Calculated properties

Within GGA-PBEsol, WCoPtNi (space group Pmmm) (+0.8% biaxial strain in the (001) plane) is found to have a cell length a of 3.553 Å, a length of lattice vector b of 3.748 Å, a c of 3.830 Å, a D<sub>calc</sub> of 16.17 g/cm³, a mean nearest-neighbor separation of 2.582 Å and a shortest W nearest-neighbour distance of 2.582 Å.
Within PBE0@PBE, NaAs (space group P2<sub>1</sub>2<sub>1</sub>2<sub>1</sub>) (at 3 GPa) (remark: doubtful: the cell may not be fully relaxed) is found to have a computed band-gap energy of 1.80 eV.
InAl<sub>5</sub>Sb<sub>6</sub> (space group P31m) ((10-10) plane strained biaxially by +2.4%) was studied in GGA-PBE, where its c equals 7.482 Å, its D<sub>calc</sub> equals 4.208 g/cm³, its mean nearest-neighbor separation equals 2.727 Å, its shortest Al nearest-neighbour distance equals 2.697 Å, its maximum distance from Al to its first-shell neighbors equals 2.763 Å and its ε<sub>zz</sub> (z normal to the (10-10) plane) equals -1.313 %.
ordered Sn<sub>0.5</sub>Ge<sub>0.5</sub>O<sub>2</sub> (space group P-42<sub>1</sub>m) was studied in GGA-PBE (remark: doubtful), where its average high-frequency dielectric constant equals 4.856 and its static refractive index n(0) averaged over directions equals 2.204.
Within r²SCAN, NbW<sub>2</sub>Ge<sub>3</sub>Si<sub>3</sub> (space group I4mm) (+2% biaxial (100) strain at constant perpendicular cell length) (remark: doubtful) is found to have a ΔE vs. the undeformed cell of 15.50 meV/atom.
InAlMgO<sub>4</sub> (space group R3m) was studied in DFT-LDA, where its computed band-gap energy equals 2.38 eV.
moissanite-6H (carborundum) (initial structure: P63mc, variant 2) was studied in WC (remark: doubtful: it includes the strain energy of another functional's geometry), where its energy relative to the P63mc (form 1) phase equals 0.12 meV/atom.
Ga4PNSb2 (space group I-4) was studied in PET-OMat-S (machine-learned potential) (remark: without LO-TO splitting), where its ω<sub>max</sub>(Γ) equals 495 cm-1.
Within GGA-PBEsol, CdCoO<sub>2</sub> (space group Pmc2<sub>1</sub>) is found to have a D<sub>calc</sub> of 6.227 g/cm³, a mean nearest-neighbor separation of 1.996 Å, a cell length a of 3.362 Å, a length of lattice vector b of 5.820 Å, a c of 5.542 Å and an average distance from the Co site to its 4 nearest neighbors of 1.932 Å.
Within WC, β-nickel monoaluminide (uniaxial strain ∥ [110]: +2%) is found to have an electronic DOS in a window of about ±0.2 eV centered on the Fermi energy of 0.428 states/eV per atom and a ⟨v<sub>F</sub>⟩ of 6.897 10⁵ m/s.
A 2D slab of GaTe (gallium(II) telluride) was studied in HSE06+D3(BJ), where its conduction band minimum below the vacuum level equals 3.60 eV.
Within GGA-PBE, CaRuO3 (space group Pm-3m) (on the lattice of SrRuO3) is found to have a mean nearest-neighbor separation of 2.152 Å and an average distance from the Ca site to its 12 nearest neighbors of 2.810 Å.